Crystal & Symmetry & System & Functional & K_0 [GPa] & experiment \\
\hline
γ-TiAl & P4/mmm & on the lattice of TiGa & DFT-PBEsol & 142 & unstrained TiAl (γ, P4/mmm): bulk modulus 110 GPa (298 K) \\
B2 AlRu & Pm3̄m, cubic & in the RuGa lattice & PET-MAD-S 1.6 (machine-learned potential) & 185 & unstrained AlRu (Pm-3m): bulk modulus 208 GPa \\
rock-salt CdS & Fm3̄m, cubic & - & revPBE & 79 & CdS (P63mc): bulk modulus 61.5 GPa \\
wurtzite GaP & - & - & SCAN & 92 & GaP (F-43m): bulk modulus 88.8 GPa (single crystal, 300 K, from single-crystal elastic constants) \\
TiCrCN & Cm, monoclinic & - & MACE-MPA-0 (machine-learned potential) & 229 & - \\
SnSi₅C₆ & P3m1, trigonal & - & GFN1-xTB (tight binding) & 200 & - \\
Pt & Fm-3m & - & DFT-PBEsol & 290 & bulk modulus 282.7 GPa (298 K) \\
ordered In₂S₁.₅Se₁.₅ & R32, rhombohedral & - & DFT-PBE & 62 & - \\